{"formula": "zb-Zn0.67Mg0.33O with 4.17% S on the anion sublattice", "case": "stress-free, one quasi-random Zn32Mg16O46S2 cell", "xc": "r2SCAN+rVV10", "effective coordination number of S": 4.0, "mean bond length of S [Å]": 2.254}